First-principles data

Compound; Functional; Remark; Result
a-Ge15Si21Te56Se8; r²SCAN with HSE06's shift; a learned potential made the glass; real part of the refractive index at 1550 nm 3.214
amorphous Si75Al25 oxynitride with 20% N; r²SCAN+rVV10; a learned potential made the glass; "ρ 2.468 g/cm3; tensile modulus 98.8 GPa; average number of nearest neighbors per cation 4.05; average bond length 1.697 angstrom; formation energy E_f -2.55 eV per atom"
a-Si0.64Ca0.28Mg0.08O1.074N0.377; r²SCAN; a learned potential made the glass; dielectric constant κ (static) 8.07
a-Si0.68Al0.32O1.455N0.257; r²SCAN with HSE06's shift; a learned potential made the glass; "calculated optical band gap (Tauc) 5.83 eV; real part of the refractive index at 633 nm 1.614"
amorphous 71.8SiO2·23.1La2O3·5.1Al2O3; r²SCAN; a learned potential made the glass; dielectric constant κ (static) 11.4
amorphous As41S36Se23; r²SCAN with HSE06's shift; a learned potential made the glass; real part of the refractive index at 1550 nm 2.635
amorphous Si79B21 oxynitride with 64% N; r²SCAN+rVV10; a learned potential made the glass; "ρ 2.723 g/cm3; tensile modulus 172 GPa; average number of nearest neighbors per cation 3.78; average bond length 1.665 angstrom; formation energy E_f -1.59 eV per atom"
a-B18C60N17H5 (at.%, density 2.364 g/cm³); r²SCAN+rVV10; a learned potential made the glass; "tensile modulus 256 GPa; mean coordination number 3.14; average bond length 1.463 angstrom; formation energy E_f 0.120 eV per atom; P 3.5 GPa"
amorphous Ge36In9As6Se49; r²SCAN+rVV10; a learned potential made the glass; "ρ 4.919 g/cm3; tensile modulus 30.4 GPa; mean coordination number 3.11; average bond length 2.522 angstrom; formation energy E_f -0.204 eV per atom"
a-Si9B25C56N10 (at.%, density 3.165 g/cm³); r²SCAN with HSE06's shift; "a learned potential made the glass; this method failed a lab check: refractive index"; real part of the refractive index at 633 nm 2.292
amorphous Al40.5Y36Si13.5Ti10 oxide; HSE06; a learned potential made the glass; calculated bandgap energy with band tails included 4.57 eV
a-P11Se89; r²SCAN with HSE06's shift; a learned potential made the glass; real part of the refractive index at 1550 nm 2.643
a-Hf0.88Ba0.12O0.92N0.64; r²SCAN; a learned potential made the glass; dielectric constant κ (static) 23.3
a-Ge30Te50S20 (at.%); r²SCAN; a learned potential made the glass; dielectric constant κ (static) 20.5
a-Ge9Se41S50; r²SCAN+rVV10; a learned potential made the glass; "ρ 3.160 g/cm3; tensile modulus 10.6 GPa; mean coordination number 2.18; average bond length 2.231 angstrom; formation energy E_f 0.00552 eV per atom"
a-Si35B11C46H8 (at.%, density 2.698 g/cm³); r²SCAN; a learned potential made the glass; dielectric constant κ (static) 12.0
amorphous Si74Li20Ca6 oxide; r²SCAN; a learned potential made the glass; dielectric constant κ (static) 5.16
amorphous 65.5SiO2·21.2La2O3·13.3MgO; r²SCAN+rVV10; a learned potential made the glass; "ρ 4.129 g/cm3; tensile modulus 72.7 GPa; average number of nearest neighbors per cation 5.23; average bond length 2.103 angstrom; formation energy E_f -3.30 eV per atom"
a-Ge30P10Te43Se17; r²SCAN+rVV10; a learned potential made the glass; "ρ 4.977 g/cm3; tensile modulus 23.1 GPa; mean coordination number 2.70; average bond length 2.548 angstrom; formation energy E_f 0.0145 eV per atom"
a-Ge34Te44Se22; r²SCAN with HSE06's shift; "a learned potential made the glass; this method failed a lab check: Tauc gap, between like materials"; calculated optical band gap (Tauc) 0.685 eV
a-Ge19Te47S34; r²SCAN with HSE06's shift; "a learned potential made the glass; this method failed a lab check: Tauc gap, between like materials"; calculated optical band gap (Tauc) 0.928 eV
a-Ge32Se68; r²SCAN with HSE06's shift; a learned potential made the glass; real part of the refractive index at 1550 nm 2.526
a-B15C70N15 (density 3.295 g/cm³); r²SCAN with HSE06's shift; "a learned potential made the glass; this method failed a lab check: refractive index"; real part of the refractive index at 633 nm 2.772
a-As10Te40Se50 (at.%); r²SCAN with HSE06's shift; a learned potential made the glass; real part of the refractive index at 1550 nm 3.811